Simulation summary

Within ωB97M-V//ωB97X-D3(BJ), the gas-phase dissociation NiF(acac)⁻ → NiF⁻ + acac (acac: acetylacetonato) (remark: not checked against measurements; a ground state's spin is unsure; an electronic state is unsure) is found to have a D(0 K) of 4.15 eV.

the gas-phase reaction Fe(CO)4(PMe3) → Fe(CO)4 + PMe3 was studied in a collision-limit estimate on r²SCAN-D4//PBE0-D3(BJ) (remark: not checked against measurements; a ground state's spin is unsure), where its upper-limit estimate of log10(k_∞ / s⁻¹) at T = 200 °C equals -4.3, its upper-limit estimate of log10(k_∞ / s⁻¹) at T = 300 °C equals 0.1 and its upper-limit estimate of log10(k_∞ / s⁻¹) at T = 400 °C equals 3.2.

anatase TiO2 with 1 Al for Ti and 1 V for Ti in 16 formula units (lowest arrangement found, stress-free, space group P1) was studied in r²SCAN+rVV10 (remark: not checked against measurements), where its mean bond distance around Ti equals 1.941 Å, its minimum bond length around Ti equals 1.840 Å, its effective coordination number of Ti equals 5.9, its largest deviation of Ti from its ideal lattice site equals 0.13 Å, its mean bond distance around V equals 1.839 Å and its minimum bond length around V equals 1.724 Å.

Within r²SCAN + T-matrix and Boltzmann transport, Sc on C's site in C [Fd-3m] (charge -1, no free-carrier scattering, 1e20 defects/cm³) (remark: this method missed its lab check on dopants that give free carriers) is found to have a ⟨τ_ph-def⁻¹⟩ at 4 THz (IFC perturbation only) of 5.2 ns⁻¹, a ⟨τ_ph-def⁻¹⟩ at 6 THz (IFC perturbation only) of 97 ns⁻¹, a ⟨τ_ph-def⁻¹⟩ at 8 THz (IFC perturbation only) of 730 ns⁻¹, a ⟨τ_ph-def⁻¹⟩ at 12 THz (IFC perturbation only) of 100 ns⁻¹, a ⟨τ_ph-def⁻¹⟩ at 16 THz (IFC perturbation only) of 190 ns⁻¹ and a ⟨τ_ph-def⁻¹⟩ at 24 THz (IFC perturbation only) of 130 ns⁻¹.

Within LC-ωPBE-D3(BJ)/SMD//B3LYP-D4, the aqueous cleavage of the Ga-O bond of Ga(OH)2(H2O)-OIn(OH)2(H2O) (a cluster model of an oxide of In, Ga, Zn or Sn, such as IGZO or ITO) by HCl (3 further explicit waters, etchant at 1 mol/L, its parts already together, a path on which the metal first binds the new group) (remark: this method missed its lab check; the change with temperature is unreliable; rough, as its top isn't a saddle; the metal has fewer neighbors than in many solids, so may react far more easily than its film; the metal may hold too few waters; ωB97M-V's barriers on metals are below measured ones; forms with a further bridge, which can be much lower, were left out) is found to have a per-bond log10 TST rate (rate in s⁻¹) for 1 M preassociated etchant at T = 80 °C of 8.3.

Within hybrid DFT (HSE06), As_{Ga} in cubic GaAs (lowest-energy configuration for each charge state) is found to have a change in defect formation energy at -1.5% volumetric strain under hydrostatic deformation, charge state 0 of 74 meV, a change in defect formation energy at +1.5% volumetric strain under hydrostatic deformation, charge state 0 of -72 meV, a strain-induced shift in formation energy under -2% in-plane biaxial strain on (001), charge state q = 0 of 93 meV, a strain-induced shift in formation energy under +2% in-plane biaxial strain on (001), charge state q = 0 of -128 meV, a formation energy change ΔE_form of the defect in charge state 0 (uniaxial stress ∥ [110], -1% strain) of 19 meV and a formation energy change ΔE_form of the defect in charge state 0 (uniaxial stress ∥ [110], +1% strain) of -38 meV.

Within ωB97M-V//ωB97X-D3(BJ), the gas-phase abstraction Si(CH3)3(N(CH3)2) + OH → Si(CH2)(CH3)2(N(CH3)2) + H2O is found to have an enthalpy change of the reaction at 298 K of -66.0 kJ mol⁻¹, a Δ_rG(100 °C, 1 bar) of -70.6 kJ mol⁻¹, a Δ_rG(200 °C, 1 bar) of -71.7 kJ mol⁻¹, a Δ_rG(300 °C, 1 bar) of -72.9 kJ mol⁻¹ and a Δ_rG(400 °C, 1 bar) of -74.0 kJ mol⁻¹.

Within r²SCAN ΔSCF on r²SCAN+rVV10 geometries, a Br atom (bonded to Sn; accepting an H bond from O; one of 4 alike) of intact adsorbed SnBr4 on hydroxyl-covered (0001) face of alpha-Al2O3 bearing 15.3 bridged OH groups per square nanometre (coverage 0.73 × 10¹⁴ cm⁻²) (remark: not checked against measurements; a bond of the surface opens; less sure, as electrons probably drifted into a level that the hole pulls down) is found to have a Br 3d5/2 BE shift (reference: Br attached to Sn in SnBr4 vapor) of -2.63 eV and a final-state relaxation contribution to the Br 3d5/2 chemical shift from bromine bonded to tin in the free SnBr4 molecule of -0.95 eV.